Calculated properties

Hf(OH)3Cl + H2O → Hf(OH)4 + HCl (gas-phase protonolysis); PW6B95-D3(BJ)//ωB97X-D3(BJ) (remark: the same calculation in ωB97M-V missed its lab check on activation energies; the saddle lies below the separated products); activation enthalpy at 298 K (from separated reactants, singlet path): 23.1 kJ/mol
the gas-phase protolysis SnH2Cl2 + H2 → SnH3Cl + HCl; PW6B95-D3(BJ)//ωB97X-D3(BJ) (remark: the same calculation in ωB97M-V missed its lab check on activation energies); activation enthalpy at 298 K (from separated reactants, singlet path): 170.1 kJ/mol
the gas-phase abstraction Pt(MeCp)(CH3)3 + CF3 → Pt(cyclo[C(CH2)CHCHCHCH])(CH3)3 + CHF3; PBE0-D3(BJ)//ωB97X-D3(BJ) (remark: the same calculation in ωB97M-V missed its lab check on activation energies); activation enthalpy at 298 K (from separated reactants, doublet path): 15.6 kJ/mol
gas-phase ligand exchange Cu(dmap)2 + AlCl3 → Cu(dmap)Cl + Al(dmap)Cl2, dmap: 1-dimethylamino-2-propoxide; PW6B95-D3(BJ)//ωB97X-D3(BJ) (remark: not checked against measurements); activation enthalpy at 298 K (from separated reactants, doublet path): -126.8 kJ/mol